Calculated properties

At the PBE0-D3(BJ)/SMD//B3LYP-D4 level, cleavage of the Si–O bond in Si(CH$_{3}$)$_{2}$(OH)-OSiH$_{3}$, a molecular model of low-k organosilicate glass, by the H$_{2}$PO$_{4}$⁻ ion in water (associative attack at 1 molar etchant, with 3 more water molecules included explicitly) (remark: this method missed its lab check; in ωB97M-V/SMD it lies below a neighboring minimum, so is no barrier from that side) shows a ΔG‡(TS1) vs. separated reactants (Si–O formation + H transfer, 25 °C) of 89.3 kJ/mol. At the DLPNO-CCSD(T)/CBS//B3LYP-D4 plus ωB97M-V/SMD solvation level, Si–O bond cleavage in SiH$_{2}$(GeH$_{3}$)-OH (a cluster model of SiGe) by HF in aqueous solution (associative attack at 1 molar etchant, with 3 more water molecules included explicitly) (remark: this method missed its lab check; in ωB97M-V/SMD it lies below a neighboring minimum, so is no barrier from that side) shows a G(TS1) − ΣG(isolated reactants) at 25 °C (Si–F bond formation and 2 H transfers) of 69.9 kJ/mol and a ΔG(TS2, 2 H transfers) vs. separated reactants at 25 °C of 64.9 kJ/mol. At the LC-ωPBE-D3(BJ)/SMD//B3LYP-D4 level, Si–N bond cleavage in Si(CH$_{3}$)(NH$_{2}$)$_{2}$-NHSiH$_{3}$ (SiCN cluster model) by two HF molecules in aqueous solution (with 3 extra water molecules treated explicitly, 1 mol L⁻¹ preassembled etchant, via an associative pathway) (remark: this method missed its lab check; in ωB97M-V/SMD it lies below a neighboring minimum, so is no barrier from that side) shows a ΔG‡(TS1) vs. separated reactants (Si–F formation, 25 °C) of -3.8 kJ/mol and a ΔG(TS2, 2 H transfers) vs. separated reactants at 25 °C of -40.8 kJ/mol. According to ωB97M-V/SMD//B3LYP-D4, rupture of the silicon–carbon bond of the low-k organosilicate model compound SiF$_{3}$-CH$_{3}$ by the F⁻ anion in an aqueous medium (associative attack at 1 molar etchant, with 6 more water molecules included explicitly) (remark: this method missed its lab check; no saddle was found, so a constrained structure stands in for it) has a ΔG‡(TS1) vs. separated reactants (Si–F formation, 25 °C) of 24.1 kJ/mol. According to ωB97M-V/C-PCM//B3LYP-D4, the aqueous cleavage of the Ge-Ge bond of GeH(OH)2-GeH3 (a cluster model of germanium) by water (helped by NH3) (3 further explicit waters, etchant at 1 mol/L, associative path) (remark: this method missed its lab check; in ωB97M-V/SMD it lies below a neighboring minimum, so is no barrier from that side) has a ΔG‡(TS1) vs. separated reactants (Ge–O formation + H transfer, 25 °C) of 57.6 kJ/mol. At the DLPNO-CCSD(T)/CBS//B3LYP-D4 plus ωB97M-V/SMD solvation level, the aqueous cleavage of the Si-C bond of SiF3-CH2NH2 (a cluster model of a low-k film, as made or after a plasma) by F⁻ (3 further explicit waters, etchant at 1 mol/L, associative path) (remark: this method missed its lab check; no saddle was found, so a constrained structure stands in for it) shows a ΔG‡(TS1) vs. separated reactants (Si–O formation + H transfer, 25 °C) of 48.7 kJ/mol. According to PBE0-D3(BJ)/SMD//B3LYP-D4, the aqueous cleavage of the Si-H bond of Si(OH)-H on an edge of a ten-atom cage cut from silicon and capped with H, as on a (100) face (a cluster model of silicon) by F⁻ with NH4⁺ (with 3 extra water molecules treated explicitly, 1 mol L⁻¹ preassembled etchant, via an associative pathway) (remark: this method missed its lab check; the vibrations don't confirm a saddle) has a ΔG‡(TS1) vs. separated reactants (Si–F formation, 25 °C) of 49.3 kJ/mol. At the ωB97M-V/SMD//B3LYP-D4 level, the Si-Si bond-breaking attack of OH⁻(aq) on the Si(SiH$_{3}$)F$_{2}$-SiH$_{3}$ cluster model of silicon (associative attack at 1 molar etchant, with 6 more water molecules included explicitly) (remark: this method missed its lab check; in ωB97M-V/SMD it lies below a neighboring minimum, so is no barrier from that side) shows a ΔG‡(TS1) vs. separated reactants (Si–O formation + H transfer, 25 °C) of 15.6 kJ/mol. According to ωB97M-V/C-PCM//B3LYP-D4, the oxidation of the Si-C bond in the SiC-or-SiCO model cluster SiF$_{3}$-CH$_{2}$SiH$_{3}$ by H$_{2}$O$_{2}$ in water (with 3 extra water molecules treated explicitly, 1 mol L⁻¹ etchant, oxidation via a multistep mechanism) (remark: this method missed its lab check; in ωB97M-V/SMD it lies below a neighboring minimum, so is no barrier from that side) has a ΔG‡(TS1) vs. separated reactants (Si–O formation + H transfer, 25 °C) of 50.3 kJ/mol. At the r2SCAN-D4/SMD//B3LYP-D4 level, the solution-phase oxidation by HO$_{2}$⁻ of the Ge–Si linkage in GeH$_{2}$F–SiH$_{3}$ (a cluster mimicking SiGe, with water as solvent) (with 3 extra water molecules treated explicitly, 1 mol L⁻¹ etchant, oxidation via a multistep mechanism) (remark: this method missed its lab check; no saddle was found, so a constrained structure stands in for it; in ωB97M-V/SMD it lies below a neighboring minimum, so is no barrier from that side) shows a ΔG‡(TS1) vs. separated reactants (Ge–O formation, 25 °C) of 11.7 kJ/mol.